Computed values

When Ca2LaAu3 (P4/mmm) is calculated with r²SCAN, the CIELAB lightness L* is 82, the CIELAB a* (+ red, − green) is -1, the CIE 1976 b* coordinate is 33 and the CIE 1976 a,b chroma is 33.
We ran r²SCAN on HfAl2Si (Cmcm) and found that its ε2^inter(0.5 eV) is 16, its ε2^inter(0.75 eV) is 23, its ε2^inter(1 eV) is 36, its ε2^inter(1.25 eV) is 41, its ε2^inter(1.5 eV) is 48 and its ε2^inter(2 eV) is 37.
We ran r²SCAN on Mg3Ag4Al (R-3m) and found that its V/N is 17 Å³/atom.
We ran HSE on KBeScF6 (P21/m) and found that its calculated energy gap is 8.7 eV.
When C9H7BrN2O4 (P21) is calculated with r2SCAN+rVV10, the m*_DOS (electrons) is 13 m₀, the conduction-band effective DOS at 300 K is 1.1e+21 cm⁻³, the energy of the next conduction band above the lowest one is 0.00 eV, the effective hole mass is 4.2 m₀, the density of states effective mass of holes is 4.3 m₀ and the Nv at 300 K is 2.2e+20 cm⁻³.
We ran r2SCAN+U+rVV10 shifted to the HSE06 gap on vanadium tetrachloride (P-1) and found that its long-wavelength index of refraction is 1.89, its high-frequency dielectric constant ε∞ is 3.56, its index of refraction n for 589 nm light is 2.03, its birefringence in the long-wavelength limit is 0.016, its optical birefringence at 589 nm is 0.089 and its direct absorption edge (α = 1 μm⁻¹) is 2.21 eV.
When V4Mo2Al3 (C2/m) is calculated with r²SCAN, the stiffness matrix element C46 is 6.7 GPa.
When CsP4H7 (P1) is calculated with r2SCAN shifted to the HSE06 gap, the long-wavelength index of refraction is 1.95, the high-frequency dielectric constant ε∞ is 3.81, the index of refraction n for 589 nm light is 2.05, the birefringence in the long-wavelength limit is 0.175, the optical birefringence at 589 nm is 0.212 and the Abbe no. is 12.